DFT results

crystal  system  functional  remark  result
HfO₂ (amorphous, 6.7 surface OH per nm²)  C atom (in CH4AlO; bonded to 3 H and Al) of the adsorbed product of the step O-AlMe2* + H2O → O-AlMe(OH)* + CH4 (earlier: AlMe3 monomer binds at O-H and loses Me as CH4), coverage 0.84 per nm²  r²SCAN ΔSCF on r²SCAN+rVV10 geometries  not checked against measurements; one small patch, and a learned potential made the glass; the product may have lower forms  chemical shift of the carbon 1s binding energy relative to carbon bound to 3 H and Al in vapour-phase trimethylaluminium -1.31 eV; ΔBE_initial(C 1s) vs. C bonded to 3 H and Al in AlMe3(g) -0.36 eV; screening contribution to the C 1s CLS relative to gas-phase trimethylaluminum (C bonded to 3 H and Al) -0.95 eV
α-cristobalite SiO2(101) with 2.4 OSiMe3 and 2.4 OH per nm²  C atom (in a molecule with no bond to the surface; bonded to H, 2 C and Hf; one of 5 alike) of intact adsorbed HfCp(NMe2)3, coverage 0.61 per nm²  r²SCAN ΔSCF on r²SCAN+rVV10 geometries  not checked against measurements; one of several forms of this termination  C 1s core-level shift with respect to C bound to H, 2 C and Hf in gas-phase CpHf(NMe2)3 -0.74 eV; initial-state part of the C 1s shift (relative to C bonded to H, 2 C and Hf in gaseous HfCp(NMe2)3) -0.09 eV; final-state shift ΔEf of the C 1s level relative to C bonded to H, 2 C and Hf in gaseous (C5H5)Hf(NMe2)3 -0.65 eV